{"formula": "Zr5TiN6", "sg": "C2/m", "case": "single germanium impurity atom", "xc": "r²SCAN", "enthalpy of solution of Ge substituting for Ti [eV]": 2.56, "E_sol(Ge_Ti) at the solubility limit [eV]": 2.56, "volume change per Ge atom substituting for Ti [Å³]": 5.5}